Calculated properties

Calculations on TlLaMgTeO6 in P4/nmm, tetragonal with r2SCAN+rVV10 yield a net spin moment of 0.00 μ_B/atom. Calculations on ordered Ba0.5Sr0.5F2 in P4/mmm, tetragonal with DFT (r2SCAN) yield a net spin moment of 0.00 μ_B/atom. Calculations on Ba4La4Cu4Ti4O23 in P4/mmm with DFT (r2SCAN) yield a net spin moment of 0.00 μ_B/atom. With DFT (r2SCAN), we obtain for Mo8Pd4CN5 in P-6m2, hexagonal a net spin moment of 0.00 μ_B/atom. With DFT (r2SCAN), we obtain for W35C36 in Cm, monoclinic a net spin moment of 0.00 μ_B/atom. With hybrid DFT (HSE06), we obtain for TiSn4O10 in P-1, triclinic a net spin moment of 0.00 μ_B/atom. Calculations on Mg6Zn7InTe7Se7 in R3, rhombohedral with HSEsol yield a net spin moment of 0.00 μ_B/atom. With r2SCAN+D4, we obtain for tantalum(IV) telluride (TaTe2) in Pnma, orthorhombic a net spin moment of 0.00 μ_B/atom.